At the transition-state theory on ωB97M(2)//PBE0-D3(BJ) level, the gas-phase reaction SiH3(CF3) → SiH2 + CHF3 (remark: not checked against measurements) shows a log10 of the high-pressure-limit rate constant in s⁻¹ at 200 °C of -20.8, a log10 of the high-pressure-limit rate constant in s⁻¹ at 300 °C of -14.8 and a log10 of the high-pressure-limit rate constant in s⁻¹ at 400 °C of -10.6. At the HSE06 ΔSCF on r²SCAN geometries level, Cl on O's site next to Cl on O's site in alpha-Al2O3 (R-3c) (charge 0, atom: O with 3 Al at 1.78 to 1.91 Å, 2.2 Å from the defect) (remark: such values missed their lab check) shows a ΔBE(O 1s) vs. defect-free bulk of -0.92 eV. According to r2SCAN, an In atom (bonded to 5 O; 3.18 Å from the defect) at an O vacancy holding two H (charge +2; as one H on metal and a hydroxyl; the missing O was bonded to 2 In and 1 Zn; nearest metals Zn at 1.9 Å, In at 2.0 Å, In at 2.3 Å, In at 3.2 Å and In at 3.4 Å) in amorphous In-Zn mixed oxide with a molar In-to-Zn ratio of 1:1 (remark: such values missed their lab check, which had only other elements; a learned potential made the glass) has a quadrupole coupling constant C_Q of ¹¹⁵In of 253 MHz and a η (EFG) of 0.79. According to PBE0-D3(BJ)//ωB97X-D3(BJ), gaseous BMe(NMe2)2 (name: bis(dimethylamino)(methyl)borane) has a vertical ionization energy of 7.43 eV. According to HSE06 on r²SCAN+rVV10 geometries, the antipolar Pbca phase of ZrO2 with Ca substituted on 3.12% of the cation sites and 1.56% of the O sites vacant for charge compensation (clamped to the polar phase's (111) plane at -1% biaxial strain, in its own lowest orientation, one quasi-random Zr31CaO63 cell) (remark: not checked against measurements) has a ΔE vs. polar Pca21 film of -9.4 meV per formula unit. At the harmonic transition-state theory on r²SCAN+rVV10//rev-vdW-DF2 level, the formation of adsorbed carbon and boron atoms from BC adsorbed on Ir(211) (remark: the same calculation in rev-vdW-DF2 missed its lab check on barriers) shows a log10 of the forward rate coefficient in s⁻¹ at 200 °C of 4.8, a log10 of the forward rate coefficient in s⁻¹ at 300 °C of 6.3, a log10 of the forward rate coefficient in s⁻¹ at 400 °C of 7.2 and a log10 of the reverse rate constant in s⁻¹ at 300 °C, per site at unit coverages of 2.2. At the LAK on r²SCAN geometries level, a Zn atom (bonded to 4 O; 3.51 Å from the defect) at an O vacancy (charge 0; the missing O was bonded to 3 In; nearest metals In at 1.8 Å, In at 1.9 Å, In at 2.5 Å, In at 3.2 Å and Zn at 3.5 Å) in amorphous InGaZnO_x (In/Ga/Zn molar ratio 2/1/2) (remark: such values missed their lab check; a learned potential made the glass) shows a ⁶⁷Zn quadrupole coupling constant (C_Q) of 16.9 MHz. According to r²SCAN + Kubo-Greenwood on PBEsol geometries, randomly distributed substitutional Al on Ni sites in nickel monoaluminide (Pm-3m) (6.1 per 100 lattice sites, or 12% of the Ni sites, atoms at rest, averaged over directions) (remark: not checked against measurements) has an electrical resistivity in the T → 0 limit of 15.0 μΩ cm and a ratio of residual resistivity ρ0 to defect content of 2.4 μΩ cm per % of sites.